First-principles data

formula	space group	system	functional	remark	result
Ba3MgY3Se8 (barium magnesium yttrium selenide)	R-3m, #166	substitutional bromine impurity at the selenium site (6-fold site), sublattice concentration 1/16	PET-MAD-S 1.6 (machine-learned potential)	-	substitution energy 1.66 eV
VRh4Pt4	I4/mmm	(100) surface, 8.1 Å film	r2SCAN	-	surface energy 2.54 J/m²
Sr2TeBr2	R-3m, #166	neutral bromine on the tellurium site, simulation box of 35 atoms	HSE06+D3(BJ)	-	theoretical widest gap near the Fermi level 3.648 eV; theoretical gap between filled and empty levels 0.000 eV
AuNiSb (gold nickel antimonide)	F-43m, #216	(110) slab, film thickness 4.2 Å	HISS+SOC	-	density of states within about 0.2 eV of the Fermi level 0.498 states/eV per atom
Sr2Zn3O5 (strontium zinc oxide)	Immm, #71	-	PBEsol	-	transverse speed of sound in a polycrystal 3.060 km/s; elastic Debye temperature 435.6 K
ordered PbSe0.375Te0.25S0.375	P2/m, #10	-	LDA	doubtful: it includes the strain energy of another functional's geometry	energy of mixing from Pb8Se3Te5 and Pb8Se3S5 in the P2/m structure 33.51 meV/atom
La3Pd	Cmcm	(110) surface, 3.7 Å film	HSE12	-	density of states within about 0.4 eV of the Fermi level 1.288 states/eV per atom
MgHfZn2	Fm-3m	(110) surface, 6.9 Å film	HSE06	-	theoretical band gap 0.00 eV
Sc2PbZrO6 (scandium lead zirconium oxide)	R3, #146	substitutional hafnium impurity at the scandium site (site 2 of 2), sublattice concentration 1/8	optPBE-vdW	doubtful	net spin moment of the cell 0.445 μB; largest spin moment on one atom 0.036 μB
K2CaBr4 (potassium calcium bromide)	C2/m, #12	(100) slab, film thickness 6.1 Å	N12-SX	-	theoretical band gap 5.18 eV
Zr-Au-Al compound ZrAuAl	F-43m, #216	-	HSE06	-	lattice constant a 6.280 Å; density 8.454 g/cm³; mean distance to the nearest neighbour 2.719 Å; mean distance from Al to its 4 nearest neighbours 2.719 Å
Pd8SbTe2(100) surface	C2/m, #12	film thickness 7.1 Å	r2SCAN	-	surface energy 0.50 J/m²